r2SCAN predicts that HfN in Fm-3m (tensile axis ∥ [110], all other σ_ij = 0) has a transverse strain perpendicular to the loading direction and to [001] at 1% tensile strain of -0.4 %, a transverse strain perpendicular to the loading direction and to [001] at 2.5% tensile strain of -1.1 %, a transverse strain perpendicular to the loading direction and to [001] at 5% tensile strain of -2.0 %, a transverse strain perpendicular to the loading direction and to [001] at 7.5% tensile strain of -2.8 %, a transverse strain perpendicular to the loading direction and to [001] at 10% tensile strain of -3.4 % and a transverse strain perpendicular to the loading direction and to [001] at 12.5% tensile strain of -4.0 %.

transition-state theory with Eckart tunneling on ωB97M-V//ωB97X-D3(BJ) predicts that gas-phase silyl group transfer between IrCl(CO)3 and SiH2Cl2 producing Ir(SiHCl2)(CO)3 and HCl (remark: not checked against measurements) has a base-10 logarithm of the high-pressure-limit probability of reaction per collision at 100 °C of -11.8, a base-10 logarithm of the high-pressure-limit probability of reaction per collision at 200 °C of -10.5, a base-10 logarithm of the high-pressure-limit probability of reaction per collision at 300 °C of -9.6 and a base-10 logarithm of the high-pressure-limit probability of reaction per collision at 400 °C of -9.0.

HSE06 on r2SCAN geometries gives an O atom (bonded to 1 In and 2 Zn; 2.59 Å from the defect) at an O vacancy (charge +2; the missing O was bonded to 1 In and 2 Zn; nearest metals Zn at 2.0 Å, Zn at 2.1 Å, In at 2.3 Å, Zn at 3.2 Å and In at 3.6 Å) in amorphous In-Zn oxide (In:Zn = 5:1) (remark: such values missed their lab check; a learned potential made the glass; the sign means little, as η is near 1) a ¹⁷O C_Q of 4.44 MHz.

ωB97M-V/SMD//B3LYP-D4 gives the aqueous cleavage of the Si-C bond of SiF3-CH2F (a cluster model of a low-k film, as made or after a plasma) by HF2⁻ (3 further explicit waters, etchant at 1 mol/L, associative path) (remark: this method missed its lab check) an electronic energy of the first intermediate (adduct) relative to the separated reactants of -93.8 kJ mol⁻¹, an electronic energy of transition state 2 with respect to the isolated reactants, Si-F formation and H transfer of -69.2 kJ mol⁻¹, an electronic energy of the adduct intermediate IM2 with respect to the separated reactants of -94.5 kJ mol⁻¹, a ΔE_el of TS3 relative to the separated reactants, Si-C cleavage and 2 H transfers of 3.3 kJ mol⁻¹ and an electronic energy of the product complex relative to the isolated reactants of -228.5 kJ mol⁻¹.

r2SCAN gives tetragonal (P42/nmc) HfO2 with Y on 3.12% of the cation sites and V on 3.12% of the cation sites (stress-free, one quasi-random Hf30YVO64 cell) (remark: not checked against measurements; the tetragonal cell is distorted, and is tetragonal only on average; the cell is held, and may deform if free) an average ion-clamped dielectric constant ε_∞ of 4.74.

r2SCAN ΔSCF on r2SCAN+rVV10 geometries predicts that a V atom (in C6H16O4V; bonded to 4 O, and to O of the surface) of the adsorbed product of the step O-VO(OiPr)2* + H2O → O-V(OH)2(OiPr)2* (earlier: VO(OiPr)3 binds at O-H and loses OiPr as iPrOH) on silanol-terminated SiO2 (α-cristobalite, (101) face) with 4.9 single ≡Si–OH sites per nm² (surface coverage 0.61 nm⁻²) (remark: its lab check passed, but had no case like this; its calibration, in a metal, may not carry over; the product may have lower forms; less sure, as electrons probably drifted into a level that the hole pulls down; less sure for a transition metal in a compound) has a V 2p3/2 binding energy (referenced to the vacuum level of the adsorbate-free surface, calibrated to one measured line) of 523.54 eV.

G0W0@ωB97X-D3(BJ)//ωB97X-D3(BJ) gives gaseous SbF2 (name: antimony difluoride) (remark: not checked against measurements) an IE of occupied level 1, numbered from the top with degenerate levels merged of 8.8 eV, an IE of occupied level 2, numbered from the top with degenerate levels merged of 12.7 eV, an IE of occupied level 3, numbered from the top with degenerate levels merged of 13.3 eV, an IE of occupied level 4, numbered from the top with degenerate levels merged of 14.5 eV, an IE of occupied level 5, numbered from the top with degenerate levels merged of 14.9 eV and an IE of occupied level 6, numbered from the top with degenerate levels merged of 15.0 eV.

RPBE//r2SCAN+rVV10 gives the ligand transfer F* + AlCl(CH3)2 → CH3* + AlFCl(CH3), which hands CH3 to a top Hf atom (originally bonded to 5 F and 3 O; already with 1 CH3 in place of as many F) on fluorinated monoclinic HfO2(-111), with 18.3 F per nm² (1.31 nm² cell) (remark: r2SCAN+rVV10 missed its lab check on barriers; a higher saddle may lie on the way; a lower path may exist; a surface atom is also pulled from its site; the barrier may be largely the molecule's release from another site; the starting surface has a lower form; the surface is metastable, as it has a lower form) an activation energy from the adsorbed state of 0.46 eV, a transition-state energy vs. reactants at infinite separation of 0.43 eV and a backward barrier from the adsorbed product state of 1.44 eV.

r2SCAN predicts that an O atom (bonded to 1 Ga and 2 Zn; 2.46 Å from the defect) at an O vacancy holding one H (charge +1; as H on metal; the missing O was bonded to 2 Ga and 2 Zn; nearest metals Zn at 1.8 Å, Ga at 1.9 Å, Ga at 2.4 Å, Zn at 2.4 Å and Ga at 3.5 Å) in amorphous In-Ga-Zn oxide (In:Ga:Zn = 1:3:6) (remark: such values missed their lab check; a learned potential made the glass) has a ¹⁷O C_Q of 3.86 MHz and a quadrupolar asymmetry parameter η_Q of 0.77.

ωB97M-V//r2SCAN+rVV10 with a CCSD(T) cluster correction gives the reaction H(g) + SiH2Cl* → SiH2* + HCl(g) (abstraction by a radical) at a surface Si atom on otherwise H-covered 4H-SiC(0001) (a neighbouring Si bears H, 0.98 nm² cell) (remark: r2SCAN+rVV10 missed its lab check on barriers) an activation energy from the adsorbed state of 0.65 eV, a saddle-point energy relative to the separated reactants of 0.65 eV, a backward barrier from the adsorbed products of 0.93 eV and an overall energy barrier including desorption (largest rise from any state to a later one) of 0.65 eV.

r2SCAN on r2SCAN+rVV10 geometries predicts that a C atom (bonded to 3 H and C; one of 3 alike) of intact adsorbed tBuOH on clean Ir(111) (surface coverage 0.98 nm⁻²) has a Bader atomic charge q(C) in the electronic ground state of 0.01 e, a final-state partial charge on C from Bader analysis, including the charge of the core hole of -1.12 e, an increase in the adsorbate's Bader electron population with the core hole (an overestimate of the charge transfer) of 0.30 and a range of initial-state C 1s core-level shifts among like atoms (max − min) of 0.25 eV.

r2SCAN predicts that Na/In co-doped zinc-blende ZnO (8.33% Na and 8.33% In, as fractions of cation sites) (unstressed, disorder represented by a single Zn40Na4In4O48 quasirandom cell) (remark: not checked against measurements) has an energy relative to the wurtzite phase of 15.4 meV per formula unit.

rev-vdW-DF2 predicts that the reaction SiH3CH3* → CH3* + SiH3* on Co/Si-terminated CoSi(100) precovered with 8.5 Cl per nm² (1.17 nm² cell) (remark: this method missed its lab check on clean surfaces' barriers; the saddle has no imaginary mode on a rigid slab; the layer rearranges into a higher form than its reference, and a lower one may exist) has a transition-state energy referenced to the vapor-phase reactant of 2.47 eV.

RPBE//rev-vdW-DF2 gives the HCOOH* → COOH* + H* step on rhodium(111) carrying 2.5 preadsorbed N,N'-dimethylacetamidinate (Me-amd) ligands per nm² (1.57 nm² cell, Me-amd: N,N'-dimethylacetamidinate) (remark: the barrier may be too high, as the path starts above the reactants' lowest state; any barrier to entering the layer is left out) a transition-state energy referenced to the vapor-phase reactant of 0.71 eV.

HSE06-D3(BJ)//r2SCAN+rVV10 with a ωB97M-V cluster correction gives the etch step (*Ge)SiBr3 → *GeBr + SiBr2(g) (SiBr2 leaving) on Ge(111) with a monolayer of H (one on each outermost Ge atom) (computational cell spanning 1.25 nm² in the surface plane) (remark: r2SCAN+rVV10 missed its lab check on barriers; the saddle may be that of another motion) an energy barrier of 1.75 eV, a backward barrier from the surface-bound products of 0.26 eV and an overall energy barrier (largest increase from any state to a subsequent one, including desorption) of 1.98 eV.

r2SCAN ΔSCF gives Ga on Al's site next to La on Al's site in alpha-Al2O3 in R-3c (charge -2, atom: Al with 6 O at 1.86 to 1.96 Å, 2.9 Å from the defect) (remark: such values missed their lab check, which had only other elements) a change in aluminum 2p binding energy from its perfect-crystal value of -1.11 eV, an initial-state term of ΔE_B(Al 2p) (defective minus perfect crystal) of -1.05 eV and a screening contribution to the Al 2p binding-energy shift with respect to the pristine crystal of -0.06 eV.